DFT results

compound	space group	system	functional	remark	highest zone-center phonon frequency [cm⁻¹]
gamma-TiCu	-	+1.5% shear strain between [100] and [001]	r2SCAN	without LO-TO splitting	313
RbKLiAs	P2_1/m	-	PBEsol	without LO-TO splitting	476
SrCa3O4	Pm-3m	+3% biaxial strain in the (001) plane	r2SCAN	without LO-TO splitting	426
SnSi2	C2/m	-	PET-OMAD-S (machine-learned potential)	without LO-TO splitting	482